First-principles data

At the r²SCAN level, TmNiAl4 [Cmcm, #63] shows a mean Bader basin volume (Tm) of 16.0 Å³, a mean Bader basin volume (Ni) of 27.5 Å³ and a mean Bader basin volume (Al) of 14.1 Å³.
At the r2SCAN+U level, Rb2PuBr2Cl4 [C2/m, #12] shows a mean Bader basin volume (Rb) of 30.2 Å³, a mean Bader basin volume (Pu) of 18.2 Å³, a mean Bader basin volume (Br) of 41.4 Å³ and a mean Bader basin volume (Cl) of 35.3 Å³.
At the r²SCAN level, La2IrCu3Ga4 [P-4m2, #115] shows a mean Bader basin volume (La) of 21.6 Å³, a mean Bader basin volume (Ir) of 23.6 Å³, a mean Bader basin volume (Cu) of 16.4 Å³ and a mean Bader basin volume (Ga) of 17.0 Å³.
At the r²SCAN level, ordered ScTe0.75Se0.25 [Cmmm, #65] shows a mean Bader basin volume (Sc) of 12.4 Å³, a mean Bader basin volume (Te) of 37.9 Å³ and a mean Bader basin volume (Se) of 30.6 Å³.
At the r²SCAN level, Mg2NbNi3Sb3 [Cc, #9] shows a mean Bader basin volume (Mg) of 5.9 Å³, a mean Bader basin volume (Nb) of 15.4 Å³, a mean Bader basin volume (Ni) of 16.9 Å³ and a mean Bader basin volume (Sb) of 28.1 Å³.
At the r²SCAN level, Bi2MoO6 [Pbca, #61] shows a mean Bader basin volume (Bi) of 17.9 Å³, a mean Bader basin volume (Mo) of 8.5 Å³ and a mean Bader basin volume (O) of 12.6 Å³.
According to r²SCAN, Y2CuAl3 [P6_3/mmc, #194] has a mean Bader basin volume (Y) of 16.8 Å³, a mean Bader basin volume (Cu) of 21.2 Å³ and a mean Bader basin volume (Al) of 20.2 Å³.
According to r²SCAN, Sc8PtAg2 [C2/m, #12] has a mean Bader basin volume (Sc) of 14.8 Å³, a mean Bader basin volume (Pt) of 42.9 Å³ and a mean Bader basin volume (Ag) of 39.0 Å³.
At the r²SCAN level, Sr2Ga3Al5 [P-4m2] shows a mean Bader basin volume (Sr) of 19.4 Å³, a mean Bader basin volume (Ga) of 25.6 Å³ and a mean Bader basin volume (Al) of 19.9 Å³.
At the r2SCAN+rVV10 level, Cs2CdSiSe4 [Fddd, #70] shows a mean Bader basin volume (Cs) of 41.3 Å³, a mean Bader basin volume (Cd) of 21.5 Å³, a mean Bader basin volume (Si) of 8.4 Å³ and a mean Bader basin volume (Se) of 40.9 Å³.
At the r²SCAN level, FePd3Cu2 [P4/mmm] shows a mean Bader basin volume (Fe) of 10.4 Å³, a mean Bader basin volume (Pd) of 16.0 Å³ and a mean Bader basin volume (Cu) of 11.1 Å³.
At the r²SCAN level, Y3Si5ON9 [Pbcm, #57] shows a mean Bader basin volume (Y) of 13.0 Å³, a mean Bader basin volume (Si) of 3.1 Å³, a mean Bader basin volume (O) of 14.9 Å³ and a mean Bader basin volume (N) of 16.1 Å³.
At the r2SCAN+rVV10 level, Hg4CdSe5 [I-4m2] shows a mean Bader basin volume (Hg) of 27.3 Å³, a mean Bader basin volume (Cd) of 22.3 Å³ and a mean Bader basin volume (Se) of 31.5 Å³.
According to r2SCAN+U, Eu3Mn2CmO8 [Amm2, #38] has a mean Bader basin volume (Eu) of 16.3 Å³, a mean Bader basin volume (Mn) of 7.3 Å³, a mean Bader basin volume (Cm) of 17.2 Å³ and a mean Bader basin volume (O) of 12.6 Å³.
According to r²SCAN, Ba2Zn3Ga4Al [P-4m2, #115] has a mean Bader basin volume (Ba) of 26.0 Å³, a mean Bader basin volume (Zn) of 19.4 Å³, a mean Bader basin volume (Ga) of 23.5 Å³ and a mean Bader basin volume (Al) of 15.7 Å³.
At the r²SCAN level, Ag6ZnF8 [R-3, #148] shows a mean Bader basin volume (Ag) of 17.2 Å³, a mean Bader basin volume (Zn) of 8.1 Å³ and a mean Bader basin volume (F) of 11.8 Å³.
According to r2SCAN+rVV10, Ba2AuAl [R3m, #160] has a mean Bader basin volume (Ba) of 49.2 Å³, a mean Bader basin volume (Au) of 39.3 Å³ and a mean Bader basin volume (Al) of 22.3 Å³.
According to r2SCAN+rVV10, Pd3AuTe8 [C2/m] has a mean Bader basin volume (Pd) of 18.4 Å³, a mean Bader basin volume (Au) of 22.2 Å³ and a mean Bader basin volume (Te) of 27.5 Å³.
At the r2SCAN+rVV10 level, C12H14Cl2N2Pd [P-1, #2] shows a mean Bader basin volume (N) of 11.7 Å³, a mean Bader basin volume (H) of 6.3 Å³, a mean Bader basin volume (Pd) of 18.5 Å³, a mean Bader basin volume (C) of 10.2 Å³ and a mean Bader basin volume (Cl) of 32.1 Å³.
According to r²SCAN, Ag5BiSe5 [C2/m, #12] has a mean Bader basin volume (Ag) of 21.9 Å³, a mean Bader basin volume (Bi) of 21.5 Å³ and a mean Bader basin volume (Se) of 25.3 Å³.
According to r²SCAN, Na3ZnB5O10 [P21/c] has a mean Bader basin volume (Na) of 8.9 Å³, a mean Bader basin volume (Zn) of 10.6 Å³, a mean Bader basin volume (B) of 1.6 Å³ and a mean Bader basin volume (O) of 16.8 Å³.
At the r²SCAN level, Gd2Be2GeSi [P-6m2, #187] shows a mean Bader basin volume (Gd) of 18.2 Å³, a mean Bader basin volume (Be) of 4.7 Å³, a mean Bader basin volume (Ge) of 31.8 Å³ and a mean Bader basin volume (Si) of 31.5 Å³.
According to r²SCAN, LaIrSn3 [I4mm, #107] has a mean Bader basin volume (La) of 24.7 Å³, a mean Bader basin volume (Ir) of 26.7 Å³ and a mean Bader basin volume (Sn) of 25.0 Å³.
At the r²SCAN level, Sc6RuTe2 [P-62m, #189] shows a mean Bader basin volume (Sc) of 14.0 Å³, a mean Bader basin volume (Ru) of 39.5 Å³ and a mean Bader basin volume (Te) of 37.7 Å³.